DFT results

When Pd$_{4}$CrV in P4/mmm is calculated with DFT (r2SCAN), the magnitude of the Cr quadrupole coupling constant is 1.00 MHz and the highest NQR transition frequency for Cr is 0.502 MHz. We ran DFT (r2SCAN) on BaIr in P63/mmc and found that its magnitude of the Ir quadrupole coupling constant is 258 MHz and its highest NQR transition frequency for Ir is 129 MHz. When Al$_{2}$Ir$_{3}$Sr in P6/mmm is calculated with DFT (r2SCAN), the magnitude of the Ir quadrupole coupling constant is 393 MHz and the highest NQR transition frequency for Ir is 203 MHz. When Zn$_{2}$MgSr$_{5}$ in I4/mcm is calculated with DFT (r2SCAN), the magnitude of the Zn quadrupole coupling constant is 10.9 MHz and the highest NQR transition frequency for Zn is 3.23 MHz. We ran DFT (r2SCAN) on BaPdPt2In4 in R-3m and found that its magnitude of the Pd quadrupole coupling constant is 2.54 MHz, its highest NQR transition frequency for Pd is 0.761 MHz, its V$_{zz}$(Pt) is 2.50 ×10²¹ V/m² and its η$_{Q}$(Pt) is 0.00. When RbHgRuBr6 in P312 is calculated with r²SCAN+rVV10, the magnitude of the Hg quadrupole coupling constant is 66.1 MHz, the highest NQR transition frequency for Hg is 33.1 MHz, the V$_{zz}$(Ru) is 17.5 ×10²¹ V/m², the η$_{Q}$(Ru) is 0.08, the magnitude of the Ru quadrupole coupling constant is 194 MHz and the highest NQR transition frequency for Ru is 58.3 MHz. When RbAuS in Cmcm is calculated with r²SCAN+rVV10, the magnitude of the Au quadrupole coupling constant is 727 MHz and the highest NQR transition frequency for Au is 364 MHz. We ran DFT (r2SCAN) on BaAuGa2 in R-3m and found that its magnitude of the Au quadrupole coupling constant is 267 MHz and its highest NQR transition frequency for Au is 134 MHz. When In$_{9}$Ir$_{2}$Ba in P6/mmm is calculated with DFT (r2SCAN), the magnitude of the Ir quadrupole coupling constant is 19.8 MHz and the highest NQR transition frequency for Ir is 9.89 MHz. When Cs3AuPo in P63/m is calculated with r²SCAN+rVV10, the magnitude of the Au quadrupole coupling constant is 707 MHz and the highest NQR transition frequency for Au is 354 MHz. We ran DFT (r2SCAN) on PdIrCo in Pmmn and found that its magnitude of the Ir quadrupole coupling constant is 115 MHz, its highest NQR transition frequency for Ir is 57.6 MHz, its η$_{Q}$(Pd) is 0.93 and its highest NQR transition frequency for Pd is 3.75 MHz. When GaAuV$_{2}$ in P4/mmm is calculated with DFT (r2SCAN), the magnitude of the Au quadrupole coupling constant is 424 MHz and the highest NQR transition frequency for Au is 212 MHz. When IrLaBa$_{2}$ in R3m is calculated with DFT (r2SCAN), the magnitude of the Ir quadrupole coupling constant is 168 MHz and the highest NQR transition frequency for Ir is 83.9 MHz. We ran DFT (r2SCAN) on V$_{2}$IrKO$_{8}$ in C2/m and found that its magnitude of the Ir quadrupole coupling constant is 235 MHz and its highest NQR transition frequency for Ir is 126 MHz. When Ba3NiIr2O9 in P63/mmc is calculated with r²SCAN+U, the magnitude of the Ir quadrupole coupling constant is 87.0 MHz and the highest NQR transition frequency for Ir is 43.5 MHz. We ran DFT (r2SCAN) on Ba2Pt4Zn3Ga in P-4m2 and found that its magnitude of the Ga quadrupole coupling constant is 0.168 MHz and its highest NQR transition frequency for Ga is 0.084 MHz. We ran r²SCAN+rVV10 on AuBiRb$_{2}$Cl$_{6}$ in P1 and found that its magnitude of the Au quadrupole coupling constant is 494 MHz and its highest NQR transition frequency for Au is 248 MHz. When Ir$_{2}$Rh$_{2}$CoCa$_{2}$B$_{4}$ in Fmmm is calculated with DFT (r2SCAN), the magnitude of the Ir quadrupole coupling constant is 339 MHz and the highest NQR transition frequency for Ir is 171 MHz. We ran DFT (r2SCAN) on V2IrPt8 in C2/m and found that its magnitude of the Ir quadrupole coupling constant is 67.9 MHz and its highest NQR transition frequency for Ir is 34.0 MHz. When In$_{5}$IrNa in P4/mmm is calculated with DFT (r2SCAN), the magnitude of the Ir quadrupole coupling constant is 43.3 MHz and the highest NQR transition frequency for Ir is 21.7 MHz. We ran DFT (r2SCAN) on IrPtBi$_{2}$O$_{8}$ in P2/m and found that its magnitude of the Ir quadrupole coupling constant is 248 MHz and its highest NQR transition frequency for Ir is 125 MHz. When ScIrGe in P4/nmm is calculated with DFT (r2SCAN), the magnitude of the Ir quadrupole coupling constant is 34.6 MHz and the highest NQR transition frequency for Ir is 17.3 MHz. When AuKP$_{2}$ in C2/c is calculated with DFT (r2SCAN), the magnitude of the Au quadrupole coupling constant is 964 MHz and the highest NQR transition frequency for Au is 482 MHz. We ran DFT (r2SCAN) on Zr3Ir2PdAl3 in P-62m and found that its magnitude of the Ir quadrupole coupling constant is 882 MHz and its highest NQR transition frequency for Ir is 441 MHz.